DFT results

When the reaction O-[C6H15Si]* + MoO2Cl2 → O-MoOCl2(O[C6H15Si])* at a full inhibitor layer of butyl(dimethylamino)dimethylsilane (bound by SiMe2(nBu)(NMe2) + H* → SiC6H15* + C2H7N; 2.1 per nm²) on amorphous SiO2 with 4.1×10¹⁴ OH/cm² (cell footprint 1.45 nm², gas pressure set to 10 Pa) is calculated with transition-state theory on rev-vdW-DF2//r2SCAN+rVV10 (remark: not checked against measurements; one patch of a glass that a learned potential made; the slab has a lower form; with estimated vibrations), the log10 of the first-order rate constant for reaction of the adsorbed species, in s⁻¹, at 400 °C is -1.8.